Fm-3m CaF2(110) on Pnnm CaBr2(110), fit 2
functional: r²SCAN+rVV10
work of separation: 0.593 J/m²
shortest interatomic distance across the interface: 2.13 angstrom
interface dipole Δ: -2.46 eV

MoSi2/BeTe (001)
functional: r2SCAN meta-GGA
interfacial energy per unit area (γ_int): 2.32 J/m²